{"compound": "AuIn3", "system": "(100) film, about 10 Å thick, with Sn for the outermost In", "method": "DFT (LDA)", "work function [eV]": 4.3}
{"compound": "Y5PtTe4", "space_group": "I4/mmm, tetragonal", "system": "(110)-oriented surface, 6.0 Å film", "method": "BEEF-vdW", "work function [eV]": 3.5}
{"compound": "Hf5Ru4Co", "space_group": "P4/mmm, tetragonal", "system": "(110)-oriented surface, 6.8 Å film", "method": "DFT-r2SCAN", "work function [eV]": 4.4}
{"compound": "SbP", "space_group": "P-1", "system": "sheet, 2 layers", "method": "DFT-r2SCAN", "remark": "doubtful", "work function [eV]": 4.5}
{"compound": "Ni3Cu2Ga", "space_group": "Cmmm, orthorhombic", "system": "(100)-oriented surface, 5.5 Å film", "method": "DFT-r2SCAN", "work function [eV]": 4.9}
{"compound": "Mg8Rh2Au", "space_group": "C2/m, monoclinic", "system": "(001)-oriented surface, 18.5 Å film", "method": "DFT (LDA)", "work function [eV]": 3.3}
{"compound": "Ru2Co2NiSi10", "system": "(110) surface slab, about 9 Å thick (on the ordered crystal's own axes), with W for the outermost Co", "method": "vdW-DF", "work function [eV]": 4.1}
{"compound": "Ta2VW3", "space_group": "P4/mmm, tetragonal", "system": "(110)-oriented surface, 4.5 Å film", "method": "DFT-r2SCAN", "work function [eV]": 4.7}
{"compound": "Ba2Zn", "space_group": "I4/mmm", "system": "(110) surface, 5.7 Å film", "method": "r²SCAN+SOC", "work function [eV]": 2.4}
{"compound": "BaRh2In5", "space_group": "Immm, orthorhombic", "system": "(010)-oriented surface, 7.8 Å film", "method": "DFT-HSE06", "work function [eV]": 3.6}
{"compound": "Pd7Au3", "space_group": "C2/m", "system": "(100) surface, 14.0 Å film", "method": "DFT-r2SCAN", "work function [eV]": 5.0}
{"compound": "La5Ag4Al", "space_group": "P4/mmm", "system": "(101) surface, 11.0 Å film", "method": "DFT-HSE06", "work function [eV]": 3.0}
{"compound": "WReSe4", "space_group": "Pmmn, orthorhombic", "system": "ultrathin sheet, 1 layer", "method": "mTASK", "work function [eV]": 4.0}
{"compound": "MgSc5Se6", "space_group": "C2/m, monoclinic", "system": "(010)-oriented surface, 5.7 Å film", "method": "DFT-r2SCAN", "work function [eV]": 2.9}
{"compound": "Co3Si", "space_group": "Cmcm, orthorhombic", "system": "(001)-oriented surface, 7.3 Å film", "method": "DFT-PBEsol", "work function [eV]": 5.0}
{"compound": "Pd8SbTe2", "space_group": "C2/m, monoclinic", "system": "(100)-oriented surface, 21.4 Å film", "method": "optPBE-vdW", "work function [eV]": 4.7}
{"compound": "HfPtPd2", "space_group": "Cmcm, orthorhombic", "system": "(001)-oriented surface, 9.2 Å film", "method": "r²SCAN+SOC", "work function [eV]": 4.9}
{"compound": "Ir8Cu", "space_group": "I4/mmm", "system": "(100) surface, 8.1 Å film", "method": "r²SCAN+SOC", "work function [eV]": 4.9}
{"compound": "CaRuCuSi2", "space_group": "I-4m2, tetragonal", "system": "(100)-oriented surface, 8.0 Å film", "method": "DFT (LDA)", "work function [eV]": 4.1}
{"compound": "Co2GaGe", "space_group": "Fm-3m, cubic", "system": "(110)-oriented surface, 4.0 Å film", "method": "HSE12s", "remark": "doubtful: the cells may be in different spin or electronic states, so their differences needn't come from the stated change", "work function [eV]": 4.3}
{"compound": "Sr2NiH5", "space_group": "I4mm, tetragonal", "system": "(100)-oriented surface, 5.2 Å film", "method": "optB88-vdW", "work function [eV]": 1.8}
{"compound": "Zr4ZnGa", "space_group": "P4/mcc", "system": "(101) surface, 8.2 Å film", "method": "DFT-r2SCAN", "work function [eV]": 3.6}
{"compound": "NbPd4", "space_group": "I4/m", "system": "(100) surface, 6.2 Å film", "method": "DFT-PBEsol", "work function [eV]": 4.6}
{"compound": "Sr2Cu", "space_group": "Pnma", "system": "(010) surface, 6.4 Å film", "method": "DFT-HSE06", "work function [eV]": 2.8}
{"compound": "Sc2MnFeCGe2", "space_group": "Cm, monoclinic", "system": "(010)-oriented surface, 5.5 Å film", "method": "DFT (LDA)", "work function [eV]": 4.0}
{"compound": "RhAl2", "space_group": "P-62m, hexagonal", "system": "(10-10)-oriented surface, 6.1 Å film", "method": "MVS", "work function [eV]": 4.6}
{"compound": "SrRhGa", "space_group": "P4/nmm, tetragonal", "system": "(100)-oriented surface, 13.1 Å film", "method": "r²SCAN+SOC", "work function [eV]": 2.9}
{"compound": "V3Cu2", "space_group": "I4/mmm", "system": "(001) surface, 20.6 Å film", "method": "optB86b-vdW", "work function [eV]": 4.7}
{"compound": "IrGe", "space_group": "Pnma, orthorhombic", "system": "(100)-oriented surface, 5.6 Å film", "method": "DFT-HSE06", "work function [eV]": 5.0}
{"compound": "CoNi2Ga6", "space_group": "P-3m1, trigonal", "system": "(10-10)-oriented surface, 13.8 Å film", "method": "DFT (LDA)", "work function [eV]": 4.5}
{"compound": "KOsOCl4", "system": "Rb-for-K substitution in a sheet, 1 in 4", "method": "DFT-r2SCAN", "work function [eV]": 6.8}
{"compound": "MnHfSb2", "space_group": "P-3m1, trigonal", "system": "(10-10)-oriented surface, 10.3 Å film", "method": "DFT-PBEsol", "work function [eV]": 4.7}